First-principles data

- OH-terminated α-cristobalite SiO2(101) with 4.9 single Si-OH groups per nm², band of the O-H stretch of OH bonded to Si (one mode per cell) at the reacting site before the step O-SiMe3* + Sn(NMe2)4 → O-Sn(NMe2)3* + SiMe3(NMe2) (earlier: SiMe3(NMe2) binds at O-H and loses NMe2 as HNMe2), A_cell = 1.6 nm²: GGA-PBEsol (remark: such values missed their lab check in r2SCAN+rVV10) harmonic wavenumber 3652 cm-1
- 4H-silicon carbide, native C interstitial neighboring a vanadium-for-Si substitution, 4H polytype, charge +2, Cs symmetry, local vibrational mode: the 3rd highest of 3 found about its light atoms, mostly of atoms other than the defect's C, in a phonon gap: r²SCAN (remark: its lab check passed, but had no case like this; further local modes may be missing) harmonic wavenumber 646 cm-1, harmonic wavenumber (¹³C in place of ¹²C at the defect's C) 645 cm-1
- β-Si3N4(0001) with NH2 and NH coverages of 6.0 and 6.0 nm⁻², band of the N-H stretch of hydrogen-bonded NH bonded to two Si (one mode per cell) at the reacting site after the step N-H* + Si(nPr)(OMe)3 → N-Si(nPr)(OMe)2* + MeOH, A_cell = 1.5 nm²: GGA-PBEsol (remark: such values missed their lab check in r2SCAN+rVV10; the product may have lower forms) harmonic wavenumber 3075 cm-1
- silicon, N_i–S_Si complex, charge 0, Cs symmetry, local vibrational mode: the 3rd highest of 3: r²SCAN (remark: a nearby empty level may soften the modes too much; may depend on the cell's size and k-points) harmonic wavenumber 602 cm-1, harmonic wavenumber (¹⁵N in place of ¹⁴N at the defect's N) 600 cm-1, harmonic wavenumber (³⁰Si in place of ²⁸Si at a Si 1.77 Å from the defect's N) 592 cm-1
- pristine Ir(111) slab, band of the bend of IrH bonded to 9 Ir (2 modes per cell) at the reacting site after the step OH* → O* + H* (earlier: OH is adsorbed alone), A_cell = 1.0 nm²: rev-vdW-DF2 (remark: such values missed their lab check in r2SCAN+rVV10; the product may have lower forms) harmonic wavenumber (intensity-weighted mean) 408 cm-1
- a-InGaZnO4 surface at a coverage of 6.9 OH/nm², band of the Ga-O stretch of OH bonded to Ga and Mo (one mode per cell) at the reacting site before the step O-H* + O-MoO2Cl* → (O)2MoO2* + HCl (earlier: MoO2Cl2 binds at O-H and loses Cl as HCl), A_cell = 1.2 nm²: rev-vdW-DF2 (remark: such values missed their lab check in r2SCAN+rVV10; one small patch, and a learned potential made the glass) harmonic wavenumber 562 cm-1
- hydroxylated alpha-Al2O3 (0001) carrying 15.3 × 10¹⁴ bridging OH/cm², band of the O-H stretch of weakly hydrogen-bonded OH bonded to two Al (the lower in wavenumber of 2 such; 2 modes per cell) at the reacting site after the step Ru(chd)(CO)3 → Ru(chd)(CO)2* + CO (chd = 1,3-cyclohexadiene), A_cell = 1.4 nm²: rev-vdW-DF2 (remark: such values missed their lab check in r2SCAN+rVV10; the product may have lower forms) harmonic wavenumber (intensity-weighted mean) 3613 cm-1
- wurtzite AlN [P63mc], Si on Al's site next to a vacancy of N, charge -1, Cs symmetry, local vibrational mode: the 2nd highest of 2, in a phonon gap: PBEsol at r²SCAN's lattice (remark: its lab check passed, but had no case like this) harmonic wavenumber 590 cm-1
- pristine Ru(0001) slab, band of the C-H stretch of CH2 bonded to three Ru (the lower in wavenumber of 2 such; one mode per cell) at the reacting site after the step Me* → CH2* + H* (earlier: Me is adsorbed alone), A_cell = 1.0 nm²: rev-vdW-DF2 (remark: such values missed their lab check in r2SCAN+rVV10; the product may have lower forms) harmonic wavenumber 1947 cm-1
- Ge(100)-p(2×2) (clean, buckled dimers), band of the Ge-Si stretch of Si bonded to three C and Ge (mixed with the motion of the slab's own bonds; one mode per cell) at the reacting site after the step SiMe3(NMe2) → SiMe3* + NMe2*, A_cell = 1.3 nm²: GGA-PBEsol (remark: the product may have lower forms) harmonic wavenumber 330 cm-1
- gallium nitride, Sc_Ga–F_N complex, charge +2, Cs symmetry, local vibrational mode: the only one, mainly a stretch of Sc-F, in a phonon gap: HSE06 at r²SCAN's lattice (remark: its lab check passed, but had no case like this) harmonic wavenumber 422 cm-1
- zinc selenide, V_Zn–Li_Zn complex, charge -1, Cs symmetry, local vibrational mode: the 2nd highest of 2: PBEsol at r²SCAN's lattice harmonic wavenumber (64-site cell, one k-point) 351 cm-1
- hydroxylated monoclinic HfO2(001), with 7.6 bridging OH per nm², band of the Hf-Cl stretch of Cl bonded to two Hf (one mode per cell) at the reacting site after the step O-H* + HfCl4 → O-HfCl3* + HCl, 1.1 nm² cell: r²SCAN+rVV10 (remark: such values missed their lab check in r2SCAN+rVV10; the product may have lower forms; less sure, as it couples to atoms that were held) harmonic wavenumber 322 cm-1, harmonic wavenumber with D in place of H 326 cm-1
- cubic diamond (carbon), C_i–C_i complex, charge -1, C1 symmetry, local vibrational mode: the highest of 9 found about its light atoms, mainly a stretch of C-C: RPBE at r²SCAN's lattice harmonic wavenumber 1961 cm-1
- hexagonal La2O3 [P-3m1], Hf on La's site next to interstitial O, charge -1, C3 but nearly C3v symmetry, local vibrational mode: the 2nd highest of 4, mostly of atoms other than the defect's O: RPBE at r²SCAN's lattice (remark: its lab check passed, but had no case like this; the structure may be metastable in r2SCAN) harmonic wavenumber 614 cm-1
- bare (010) surface of β-Ga2O3, band of the symmetric C-H stretch of CH3 bonded to N (2 modes per cell) at the reacting site after the step SiMe3(NMe2) → SiMe3* + NMe2*, A_cell = 1.4 nm²: GGA-PBEsol (remark: such values missed their lab check in r2SCAN+rVV10; the product may have lower forms) harmonic wavenumber (intensity-weighted mean) 2921 cm-1